The (11-20) surface of Ga2Al3PAs4 (R3m) (8.0 Å film) was studied in PBEsol, where its calculated band gap equals 1.02 eV. YPdBC (P4/nmm) was studied in PET-MAD-S 1.6 (machine-learned potential), where its formation energy equals -0.65 eV/atom. Within PBEsol, the neutral C vacancy (VC) (next to 1 Ge and 3 Si) in CGeSi3 (Cm, #8) (40-atom cell) is found to have a density of states within about 0.4 eV of the Fermi level of 0.188 states/eV per atom. Within LDA, a substitutional Se impurity at the O site (SeO) in 2H delafossite silver aluminium oxide (1 in 16) (remark: doubtful: it includes the strain energy of another functional's geometry) is found to have a substitution energy of 5.87 eV.